DFT results

Task: estimate the r²SCAN result for hexagonal Y2Cd [P6_3/mmc].
Answer: compression modulus 53 GPa

Q: What does RPBE give for the (100) surface of rock-salt TiN (remark: on (100), next to N and Ti)?
A: The dissociative adsorption barrier of gas-phase H2 (RPBE) is 1.041 eV, the transition-state energy ETS for dissociative adsorption of H2 with the RPBE functional is 1.04 eV and the final-state energy EFS for H2 dissociation (adjacent fragments, RPBE) is 0.97 eV.

Task: estimate the r2SCAN+rVV10 result for the (100) surface of LiUF5 [I41/a].
Answer: surface energy σ 0.7 J/m²

Q: What does r2SCAN+rVV10 give for orthorhombic Er2CoGe6 [Amm2]?
A: The compression modulus is 98 GPa.

Q: What does r²SCAN give for Lu7Y8RuO16(O2)8 [Cm]?
A: The compression modulus is 165 GPa.

Q: What does r2SCAN+rVV10 give for tetragonal CdIn2SiAs4 [I-4]?
A: The elastic shear modulus is 31 GPa and the Young's modulus is 79 GPa.

Task: estimate the HSE06 result for rhombohedral Ca2Ge3O8 [R-3m].
Answer: E_form -2.2 eV atom⁻¹

Task: estimate the G0W0@r2SCAN result for KSrDyWO6 [F-43m] (remark: 4f levels left out).
Answer: quasi-particle gap from single-shot GW 4.47 eV

Q: What does r2SCAN+rVV10 give for rhombohedral ordered Ba0.2Sr0.8O [R-3m]?
A: The compression modulus is 92 GPa.

Task: estimate the r²SCAN result for tetragonal Zr2TiO6 [P4_2/mnm].
Answer: ion-clamped dielectric constant (r²SCAN) 5.34

Q: What does r²SCAN give for Fe2Pd5 [C2/c]?
A: The degree of elongation of the equilibrium particle shape is 1.007, the Wulff shape flatness is 1.04, the fractional area of the dominant set of symmetry-equivalent faces on the Wulff polyhedron is 18 %, the average surface energy of the equilibrium crystal shape is 1.66 J/m², the energy of formation of a 5 nm nanocrystal is 0.060 eV atom⁻¹ and the sphericity of the Wulff shape is 0.95.

Task: estimate the r2SCAN+rVV10 result for monoclinic Ca2AgSbO6 [P2_1/m].
Answer: compression modulus 126 GPa

Task: estimate the r2SCAN, against HSE06's band edges result for a Cu interstitial in tetragonal ordered AlSb0.5P0.5 [I-42d].
Answer: donor ionization energy ΔED from the conduction band edge 0.21 eV, acceptor CTL w.r.t. VBM 1.71 eV and distance of the deepest charge transition level from the closer band edge 0.21 eV

Task: estimate the r²SCAN result for Mg3ZnTe4 [I-42m].
Answer: elastic shear modulus 16 GPa and Young's modulus 41 GPa

Task: estimate the r²SCAN result for the (112) surface of Mn5Ga2Si [I4/mmm].
Answer: work function φ 4.2 eV

Q: What does the study of adsorption in HSE06 (starting from r2SCAN's structures) give for the (101) surface of tetragonal W5Si3 [I4/mcm]?
A: The adsorption energy E_ads of O at the HSE06 level is -1.221 eV.